First-principles data

rev-vdW-DF2 predicts that the reaction SiH2OC(CH3)(CHC(CH3)(O))* → acac* + SiH2* on Si-terminated PtSi(011) (axes b < a < c) (acac: acetylacetonate) (remark: this method missed its lab check; a much lower path may exist) has an activation barrier from the adsorbed reactant of 1.24 eV.
r²SCAN+rVV10//rev-vdW-DF2 gives H transfer to the surface, SiH<sub>3</sub>OC(CH<sub>3</sub>)(CHC(CH<sub>3</sub>)(O))* → SiH<sub>2</sub>OC(CH<sub>3</sub>)(CHC(CH<sub>3</sub>)(O))* + H*, on Co/Si-terminated CoSi<sub>2</sub>(110) (remark: the same calculation in rev-vdW-DF2 missed its lab check; a lower, chelated state may have been missed; it probably has a faster way to split) an activation barrier from the adsorbed reactant of 0.19 eV.
rev-vdW-DF2 gives the reaction CH2CHCH* → CHCHCH* + H* on Al/Rh-terminated RhAl(110) (remark: this method missed its lab check) an activation barrier from the adsorbed reactant of 0.56 eV.
rev-vdW-DF2 gives the reaction P2* → 2 P* on Ir(211) (remark: this method missed its lab check; a pose with a barely broken bond is lower) an activation barrier from the adsorbed reactant of 0.02 eV.
optB88-vdW//rev-vdW-DF2 predicts that the bond-breaking step that turns adsorbed SiICH2CHCH2 into adsorbed SiCH2CHCH2 plus iodine adatom on Ni/Si-terminated NiSi(111) (remark: the same calculation in rev-vdW-DF2 missed its lab check; the surface itself rearranges; the saddle has no imaginary mode on a rigid slab) has an activation barrier from the adsorbed reactant of 0.04 eV.
optB88-vdW//rev-vdW-DF2 predicts that the reaction Al(CH3)3* → Al(CH3)2* + CH3* on Al-terminated θ-CuAl2(001) precovered with 2.2 hfac per nm² (1.83 nm² cell, hfac: hexafluoroacetylacetonate) (remark: the same calculation in rev-vdW-DF2 missed its lab check on clean surfaces' barriers; the layer rearranges into a lower form than its reference; the surface itself rearranges; counts from the reactant's rearranged layer; the search may have missed a lower arrangement of the layer) has an activation barrier from the adsorbed reactant of 0.53 eV.
rev-vdW-DF2 predicts that the reaction C6H6* → cyclo[CCHCHCHCHCH]* + H* on Ru/Si-terminated CsCl-type RuSi(110) (remark: this method missed its lab check; the barrier may be too low, as DFT didn't follow the whole path) has an activation barrier from the adsorbed reactant of 1.12 eV and an energy of the transition state relative to the gas-phase reactant of 0.38 eV.
rev-vdW-DF2 gives the reaction Rh(EtCp)(chd)* → Rh(EtCp)* + chd* on Rh(111) (chd: 1,3-cyclohexadiene) (remark: this method missed its lab check; a much lower path may exist; DFT didn't follow the whole path) an activation barrier from the adsorbed reactant of 2.12 eV and an energy of the transition state relative to the gas-phase reactant of 0.62 eV.
r²SCAN+rVV10//rev-vdW-DF2 gives SiCl<sub>2</sub>I_ads → SiCl<sub>2</sub>_ads + I_ads on silicon-terminated tetragonal WSi<sub>2</sub>(112) (remark: the same calculation in rev-vdW-DF2 missed its lab check; the saddle has no imaginary mode on a rigid slab; the surface itself rearranges) an activation barrier from the adsorbed reactant of 0.13 eV.
r²SCAN+rVV10//rev-vdW-DF2 gives SiHF<sub>3</sub>* -> SiF<sub>3</sub>* + H* on δ-Ni<sub>2</sub>Si(100) with Ni termination, in the b < a < c setting (remark: the same calculation in rev-vdW-DF2 missed its lab check; it probably has a faster way to split) an activation barrier from the adsorbed reactant of 0.16 eV and an energy of the transition state relative to the gas-phase reactant of -1.20 eV.
rev-vdW-DF2 gives CoH_ad → Co_ad + H_ad on CoAl (110) (Al/Co termination) (remark: this method missed its lab check) an activation barrier from the adsorbed reactant of 0.03 eV.
RPBE//rev-vdW-DF2 predicts that the reaction AlH2Br* → AlHBr* + H* on Al/Sc-terminated Al3Sc(111) has an activation barrier from the adsorbed reactant of 0.01 eV and an energy of the transition state relative to the gas-phase reactant of -1.11 eV.